First-principles data

crystal & space group & theory & result \\
\hline
LaTlSTe & R3m & DFT-r2SCAN & mean electronic relative permittivity 7.325; long-wavelength refractive index (mean over directions) 2.707 \\
CdI2-type vanadium diiodide & P$\bar{3}$m1 & DD-RSH-CAM & magnetic moment 1.00 μB/atom \\
Sb$_2$S$_2$Te & R$\bar{3}$m & PET-OMAD-S+D3(BJ) (machine-learned potential) & elastic constant C44 36.06 GPa; Poisson's ratio (Hill average) 0.290 \\
Hf$_4$N & Pm$\bar{3}$m & DFT-PBEsol & volume 17.7 Å³/atom \\